Computed values

When zinc-blende ZnS (F-43m, no. 216) is calculated with LDA, the calculated maximum gap around the Fermi energy is 2.375 eV and the calculated energy of the lowest unoccupied state relative to the highest occupied state is 2.375 eV. Experimentally, ZnS (F-43m) has a band gap of 3.66 eV (zincblende, 300 K).
When a free-standing 2D crystal of rhombohedral ordered InSe0.5S0.5 (R3m, no. 160) (thickness of 4 layers) is calculated with r2SCAN+D3(BJ) (remark: doubtful), the electron affinity χ is 4.48 eV.
When the (010) facet of monoclinic ordered Sn0.5Ge0.5O2 (P21/c, no. 14) (9.9 Å thick film) is calculated with PBE0@PBE, the calculated direct gap E_g,dir is 3.165 eV.
We ran LDA on a free-standing 2D crystal of orthorhombic TiOBr (Pmmn, no. 59) (layer count 1) and found that its work function φ is 5.15 eV.
We ran rev-vdW-DF2 on a neutral S-on-Se antisite defect (S_Se) in orthorhombic PdSeS (Pca21, no. 29) (simulation box of 24 atoms) and found that its mean outward displacement of first-shell atoms from the defect site is -0.053 Å and its maximum host-atom displacement is 0.071 Å.
When monoclinic Ni3PdSi4 (Pm, no. 6) is calculated with PBEsol, the density of electronic states g(E) within roughly 0.4 eV on either side of the Fermi level is 0.283 states/eV per atom.
We ran PBE on a Ga-for-Si substitution (Ga_Si) (site 1 of 2) in trigonal HfSiC2 (P3m1, no. 156) (sublattice concentration 1/8) and found that its substitution energy E_sub is 1.82 eV.
When the (11-20) facet of trigonal Ga2NAs (P3m1, no. 156) (7.1 Å thick film) is calculated with r2SCAN, the valence band maximum below the vacuum level is 5.18 eV.
We ran HSE06 on a neutral S-on-Te antisite defect (S_Te) in orthorhombic MoWS3Te (Imm2, no. 44) (simulation box of 24 atoms) and found that its calculated maximum gap around the Fermi energy is 0.989 eV and its calculated energy of the lowest unoccupied state relative to the highest occupied state is 0.989 eV.
When the (110) facet of cubic CoFeCrSi (F-43m, no. 216) (4.0 Å thick film) is calculated with PBE, the work function φ is 4.60 eV.
We ran PBEsol on hexagonal VTa2N3 (P-6, no. 174) (remark: doubtful) and found that its density of electronic states g(E) within roughly 0.4 eV on either side of the Fermi level is 0.290 states/eV per atom.
We ran PBE+D3(BJ) on a free-standing 2D crystal of trigonal ordered AlSe0.5S0.5 (P3m1, no. 156) (thickness of 4 layers) (remark: doubtful) and found that its valence band maximum below the vacuum level is 5.59 eV.
We ran PBE on the (10-10) surface of PtTe2 (P-3m1) (3.5 Å film) and found that its electron affinity χ is 4.40 eV.
We ran HSE06 on a free-standing 2D crystal of Ga4Te2SeS and found that its calculated band gap is 2.15 eV.
We ran PBE on the (010) facet of monoclinic Al3Cu (C2/m, no. 12) (5.6 Å thick film) and found that its work function φ is 4.32 eV.
When a neutral native O interstitial (O_i) in monoclinic SiO2 (C2, no. 5) (supercell of 24 atoms, under oxygen-rich conditions) is calculated with SevenNet-l3i5 (machine-learned potential), the E_f is 1.80 eV.